Computed values

We ran r2SCAN on Te3SeO12 (P4/m) and found that its cell volume per atom is 12.2 Å3/atom.
When Pb2CGe (P3m1) is calculated with rev-vdW-DF2, the formation energy per atom is 1.01 eV per atom.
We ran GW (G0W0@PBE) on ZrGeO4 (I-4m2) and found that its calculated min. direct gap is 5.517 eV.
We ran LDA (VWN) on CdSnS2 (R3m) and found that its hole effective mass (harmonic mean over directions) is 0.403 mₑ.
We ran PBEsol on α-V<sub>2</sub>O<sub>5</sub> and found that its cell length a is 3.540 Å, its unit-cell edge length b is 11.53 Å, its unit-cell parameter c is 4.336 Å, its density is 3.412 g cm⁻³, its avg. NN distance r<sub>NN</sub> is 1.692 Å and its minimum first-shell distance around O is 1.583 Å. Experiment gives it a = 11.52 Å (oP14, on the paper's own axes) and a density of 3.4 g/cm³ (given as relative density).
When Ti<sub>2</sub>NbCN<sub>2</sub> (P3m1, trigonal) is calculated with PBE, the N(E) within ~0.2 eV of E<sub>F</sub> is 0.379 states/eV per atom.
We ran SevenNet-l3i5 (machine-learned potential) on zeta′-Ag<sub>2</sub>Ga and found that its formation energy per atom is -0.05 eV per atom.
We ran PBEsol on GeSi<sub>2</sub> (P-3m1, trigonal) ((0001)-plane biaxial strain: +2.4%) and found that its strain energy per atom is 14.48 meV per atom and its mean biaxial stress (tension positive) is 4.467 GPa.